Simulation summary

| compound | space group | system | theory | remark | result |
|---|---|---|---|---|---|
| MgCu₅Sn | No. 123 | at the lattice parameters of MgPt₅Sn | rVV10 | - | density of states N(E) averaged over approximately EF ± 0.2 eV 0.384 states/eV per atom |
| gallium tantalate | No. 65 | - | LDA | - | mean atomic volume 10.7 A^3/atom |
| Sc₄ZrAg₅ | No. 123 | - | HSE06 | - | density of states N(E) averaged over approximately EF ± 0.2 eV 0.686 states/eV per atom |
| KSbBr4 | C2/m | - | HSE06+D3(BJ) | - | mean atomic volume 33.3 A^3/atom |
| CoPtNi₂Si₅ | No. 44 | - | SevenNet-l3i5 (machine-learned potential) | doubtful: it relaxed to a cell whose proportions differ from the given one's by over 8% | E_form -0.41 eV atom⁻¹ |
| Ba₂HfTaO₆ | No. 123 | - | r2SCAN | - | lattice constant a 5.839 Å; c 4.130 Å; mass per unit volume 8.609 g/cm^3; average nearest-neighbour interatomic distance 2.220 Å; shortest O nearest-neighbour distance 2.034 Å; longest center-to-vertex distance in the O coordination polyhedron 2.095 Å |
| CsAuSe₂ | No. 127 | under 2 GPa pressure | HSE06 | - | me* 0.50 m₀ |
| Y4PdPtAl2 | Pmm2 | - | PBEsol | - | mean atomic volume 22.7 A^3/atom |